DFT results

r²SCAN+SOC run on Ca2AuGa (space group Amm2), (010) surface, 6.1 Å film finished: density of states within about 0.2 eV of the Fermi energy = 0.767 states/eV per atom
PBEsol run on CaO6S2, Ca-site Na (Na_Ca) in a sheet, 1-in-4 replacement finished: net spin magnetic moment per cell = 1 μB, highest spin moment of any atom = 0.037 μB
PBEsol run on rhombohedral In7Te10 (space group R32), In-site Cd (Cd_In) (site 3 of 3), 1-in-14 replacement finished: unit cell dimension a = 14.86 Å, unit cell dimension c = 18.77 Å, avg. dopant–NN distance (4 neighbors) = 2.816 Å, change in average atomic volume = -0.554 %
r2SCAN run on rhombohedral AlCoCu3Ta (space group R3m) finished: density of states within about 0.4 eV of the Fermi energy = 0.454 states/eV per atom